The reaction SiH3* → SiH3(g) (desorption of a radical) at a surface Si atom on otherwise hydrogen-covered 4H-SiC(11-20) (H adsorbed on a neighbouring C atom, 1.07 nm² slab cell) was studied in HSE06-D3(BJ)//r2SCAN+rVV10 (remark: not checked against measurements), where its energy of desorption equals 3.37 eV.

The reaction H* → H(g) (desorption of a radical) at a surface Ga atom on otherwise clean GaAs(110) (a neighbouring As bears nothing, 1.35 nm² cell) was studied in RPBE//r2SCAN+rVV10 (remark: not checked against measurements), where its energy of desorption equals 1.43 eV.

Within ωB97M-V//r2SCAN+rVV10, the reaction CH3* → CH3(g) (desorption of a radical) at a surface Ga atom on H-precovered GaN(0001), reaction site excepted (θ_H = 0.75 ML, neighbouring Ga site occupied by H, cell area 1.05 nm²) (remark: not checked against measurements) is found to have an energy of desorption of 3.63 eV.

Within rev-vdW-DF2//r2SCAN+rVV10, the reaction CH3* → CH3(g) (desorption of a radical) at a surface In atom on otherwise adsorbate-free InP(001) in the 2×4 mixed-dimer structure (nothing adsorbed on one neighboring P, simulation cell of 2.77 nm²) (remark: not checked against measurements) is found to have an energy of desorption of 1.30 eV.